Computed values

At the r2SCAN level, YCu4Si2 [Cmmm] shows a total magnetic moment per atom of 0.0 Bohr magnetons per atom.
According to r²SCAN+rVV10, trigonal Au4In3Sn2Sb [#156] has a total magnetic moment per atom of 0.0 Bohr magnetons per atom.
At the r²SCAN+rVV10 level, rhombohedral K5Br4Cl [#166] shows a total magnetic moment per atom of 0.0 Bohr magnetons per atom.
At the MS2 level, rhombohedral MgCu5 [#155] shows a total magnetic moment per atom of 0.0 Bohr magnetons per atom.
According to r2SCAN, monoclinic Nd4Cu2O7 [#12] (remark: 4f moments left out) has a total magnetic moment per atom of 0.0 Bohr magnetons per atom.
According to r2SCAN, rhombohedral SrHfZr2N4 [#160] has a total magnetic moment per atom of 0.0 Bohr magnetons per atom.
At the PBEsol level, WPt2 [Immm] shows a total magnetic moment per atom of 0.0 Bohr magnetons per atom.
At the r2SCAN level, cubic BaSrMo2O6 [#225] shows a total magnetic moment per atom of 0.0 Bohr magnetons per atom.
According to r²SCAN+U+rVV10, tetragonal Cs2MnCl4F2 [#139] has a total magnetic moment per atom of 0.0 Bohr magnetons per atom.
At the r2SCAN level, LaAg5F8 [I-4m2] shows a total magnetic moment per atom of 0.0 Bohr magnetons per atom.
According to r2SCAN, La4Sn2Sb [I-42d] (remark: the magnetic order is undecided) has a total magnetic moment per atom of 0.1 Bohr magnetons per atom.
At the r²SCAN+rVV10 level, cubic MgHf3N4 [#221] shows a total magnetic moment per atom of 0.0 Bohr magnetons per atom.
At the r²SCAN+rVV10 level, β-FeSe [P4/nmm] shows a total magnetic moment per atom of 0.0 Bohr magnetons per atom.
At the r²SCAN+rVV10 level, AgBi11In20Se48 [P1] shows a total magnetic moment per atom of 0.0 Bohr magnetons per atom.
According to r2SCAN, Pr3Sn [Pm-3m] (remark: 4f moments left out) has a total magnetic moment per atom of 0.0 Bohr magnetons per atom.
At the r2SCAN level, La6Co13Bi [I4/mcm] shows a total magnetic moment per atom of 1.0 Bohr magnetons per atom.
At the r2SCAN level, monoclinic Sc15SnGe32 [#8] shows a total magnetic moment per atom of 0.0 Bohr magnetons per atom.
According to r²SCAN+rVV10, Ag12Zn11In12OsSe36 [Cm] (remark: the magnetic order is undecided) has a total magnetic moment per atom of 0.0 Bohr magnetons per atom.
At the r2SCAN level, orthorhombic ThFe5Al7 [#44] shows a total magnetic moment per atom of 0.0 Bohr magnetons per atom.
According to r2SCAN, tetragonal Lu16V15SbO64 [#119] has a total magnetic moment per atom of 0.0 Bohr magnetons per atom.
According to r2SCAN, tetragonal Zr3Bi [#82] has a total magnetic moment per atom of 0.0 Bohr magnetons per atom.
According to r²SCAN+rVV10, monoclinic Al2SnI8 [#12] has a total magnetic moment per atom of 0.0 Bohr magnetons per atom.
According to r²SCAN+rVV10, triclinic IrSb7Te16F48 [#1] (remark: the magnetic order is undecided) has a total magnetic moment per atom of 0.0 Bohr magnetons per atom.
At the vdW-DF-cx level, BiSe2 [C2/m] shows a total magnetic moment per atom of 0.0 Bohr magnetons per atom.